Simulation summary

When ZrHf2SSe5 (space group P3m1, #156) (constrained to the ZrPt2SSe5 lattice) is calculated with LDA, the calculated E_gap is 0.00 eV.